Simulation summary

At the r2SCAN level, Li on Ga's site next to O on N's site in wurtzite GaN (space group P63mc) (charge -1) shows an average Bader charge of 2 Ga atoms 2.4 Å from the defect center of 1.66 e, a Ga Bader charge (one atom, 2.5 Å from the defect center) of 1.66 e, an average Bader charge of 2 N atoms 2.5 Å from the defect center of -1.65 e, a N Bader charge (one atom, 2.6 Å from the defect center) of -1.65 e, a Ga Bader charge (one atom, 3.3 Å from the defect center) of 1.61 e and an average Bader charge of 2 N atoms 3.7 Å from the defect center of -1.62 e. At the r2SCAN level, Ga on Ti's site next to a vacancy of O in rutile TiO2 (space group P42/mnm) (charge +1, atom: Ga with 5 O at 1.86 to 1.97 Å, part of the defect) shows a ground-state Bader charge of Ga of 1.97 e. According to r2SCAN, an extra Ga atom in amorphous Zn2SiO4 (charge +1, mean over cells' lowest sites) (remark: a learned potential made the glass) has a net Bader charge of Ga of 1.18 e and a net spin magnetization of 0.0 μB. At the r2SCAN level, substitutional Ga on the Ru site in RuSi (space group No. 221) shows a Ga Bader charge of 0.33 e, a local magnetic moment on Ga of 0 μB, a trace of the relaxation volume tensor of 4.5 Å³, a shortest gallium-silicon distance of 2.59 angstrom and a shortest gallium-ruthenium distance of 2.89 angstrom.